DFT results

Task: estimate the DFT (PBEsol) result for bcc Fe [Im-3m].
Answer: magnetization M 2.18 μ_B/atom
Experiment gives Fe (Im-3m) a saturation moment per atom of 2.22 μB (ground state).

Task: estimate the DFT (PBE) result for Li₃Co₄O₄F₃ [I4/mmm] (+2% biaxial strain in the (001) plane).
Answer: magnetization M 0.85 μ_B/atom

Task: estimate the rev-vdW-DF2 result for Sr₂ZrRuO₆ [I4/m] (+3.6% uniaxial strain along [100]).
Answer: magnetization M 0.20 μ_B/atom

Q: What does DFT (PBE) give for Mn2FeTe3 [R-3c] (at 2 GPa)?
A: The magnetization M is 1.22 μ_B/atom.

Task: estimate the r2SCAN meta-GGA result for BaCrAlO₄ [C2].
Answer: magnetization M 0.43 μ_B/atom

Task: estimate the DFT-LDA result for ZrVN₂ [Pmmn].
Answer: magnetization M 0.00 μ_B/atom

Q: What does revPBE give for EuNi₂Ge₂ [I4/mmm]?
A: The magnetization M is 1.38 μ_B/atom.

Task: estimate the r2SCAN meta-GGA result for TaMnB₂ [Amm2].
Answer: magnetization M 0.56 μ_B/atom

Q: What does r²SCAN+rVV10 give for Fe₃Ni [Pm3̄m] (on the lattice of Fe3Pt) (remark: doubtful)?
A: The magnetization M is 2.31 μ_B/atom.

Q: What does SCAN give for 1T-Li₂MnO₂?
A: The magnetization M is 1.00 μ_B/atom.

Task: estimate the WC result for SrPbRu₂O₆ [I4̄2m] (+1% biaxial strain in the (110) plane).
Answer: magnetization M 0.30 μ_B/atom

Q: What does mBJ give for La₂ScFeO₆ [R3̄] (at 10 GPa)?
A: The magnetization M is 0.10 μ_B/atom.

Q: What does r2SCAN meta-GGA give for RuCoPdNi [Pmmm]?
A: The magnetization M is 1.36 μ_B/atom.

Q: What does DFT (PBEsol) give for MnFe₂Pd₃Ni₆ [Pmm2]?
A: The magnetization M is 1.20 μ_B/atom.

Task: estimate the DFT (PBEsol) result for SrCaRu2O6 [I-42m] (-2.4% biaxial strain in the (001) plane).
Answer: magnetization M 0.32 μ_B/atom

Task: estimate the r2SCAN meta-GGA result for perovskite lutetium chromite (at 9 GPa) (remark: not the ground state).
Answer: magnetization M 0.60 μ_B/atom

Q: What does DFT-LDA give for Mo₂V₂S₇Te [P3m1]?
A: The magnetization M is 0.06 μ_B/atom.

Q: What does r2SCAN meta-GGA give for Mn₂PtPd₅ [P4/mmm]?
A: The magnetization M is 1.23 μ_B/atom.

Task: estimate the DFT (PBEsol) result for Fe₇Co [Im3̄m] (+2% biaxial strain in the (001) plane).
Answer: magnetization M 2.24 μ_B/atom

Q: What does PBE+U give for Y2MnFeO6 [Fm-3m]?
A: The magnetization M is 0.81 μ_B/atom.

Q: What does DFT (PBEsol) give for Fe₂CoPtNi₄ [Pmm2]?
A: The magnetization M is 1.29 μ_B/atom.

Q: What does r2SCAN meta-GGA give for SrCdCr₄O₈ [Immm]?
A: The magnetization M is 0.86 μ_B/atom.

Task: estimate the r2SCAN meta-GGA result for CoCu [P6̄m2].
Answer: magnetization M 0.88 μ_B/atom

Q: What does DFT (PBE) give for Cd₃CuO₄ [C2/m]?
A: The magnetization M is 0.13 μ_B/atom.

Task: estimate the DFT (PBE) result for SrFe₂ZrO₆ [R32].
Answer: magnetization M 0.00 μ_B/atom

Q: What does r2SCAN meta-GGA give for manganese(II) telluride [Fm3̄m] (+1.5% biaxial strain in the (111) plane, other dimensions held) (remark: not the ground state)?
A: The magnetization M is 2.41 μ_B/atom.

Task: estimate the PBE+U result for Ba₃ScFeO₆ [R3̄c].
Answer: magnetization M 0.00 μ_B/atom

Q: What does DFT (PBEsol) give for GdAg₃Si₂ [P6/mmm]?
A: The magnetization M is 1.22 μ_B/atom.

Task: estimate the r2SCAN meta-GGA result for Co₂InVO₆ [Cmcm].
Answer: magnetization M 0.00 μ_B/atom

Q: What does DFT (PBEsol) give for MnVAs₂Br₂ [Pm]?
A: The magnetization M is 0.66 μ_B/atom.

Q: What does vdW-DF-cx give for Fe₂Pt₂PdNi₃ [Pmm2]?
A: The magnetization M is 1.17 μ_B/atom.

Task: estimate the DFT (PBEsol) result for CoFe₃B₄ [Pm] (-2.4% biaxial strain in the (010) plane).
Answer: magnetization M 0.39 μ_B/atom